Calculated properties

Calculations on Ti₂Pd₂AlSb (No. 122) with HSE06 yield a calculated VBM–CBM gap of 0.9 eV.

Calculations on Y₇Ni₂S₂ (No. 44) with r2SCAN yield a calculated VBM–CBM gap of 0.0 eV.

With r2SCAN, we obtain for TeO₂ (No. 2) a calculated VBM–CBM gap of 3.1 eV. Experiment gives TeO2 (α, P41212) an optical gap of 3.75 eV.

With HSE06, we obtain for Cd₂Fe₂O₇ (No. 227) a calculated VBM–CBM gap of 0.9 eV.

With HSE06, we obtain for Cs₂Cu₃IrF₁₂ (No. 166) a calculated VBM–CBM gap of 2.1 eV.

Calculations on C₂H₃₀MgO₁₈S₂ (No. 148) with HSE06 yield a calculated VBM–CBM gap of 7.2 eV.

With HSE06, we obtain for ZrOF2 (Pnna) a calculated VBM–CBM gap of 6.3 eV.

With HSE06, we obtain for LaAu₂(SO₄)₄ (No. 12) a calculated VBM–CBM gap of 2.0 eV.